We ran r2SCAN-L on V₄MnMo₃ [P4/mmm] (ordered P4/mmm structure with 33% unlike-atom pairs) (remark: doubtful: it includes the strain energy of another functional's geometry) and found that its energy relative to the ordered Im3̄m structure is -3.839 meV atom⁻¹.